Computed values

Formula  Space group  experiment  Theory  Density [g/cm³]
MnO  #136  MnO (Fm-3m): density = 5.4 g/cm³ (298 K)  PBE+U  4.03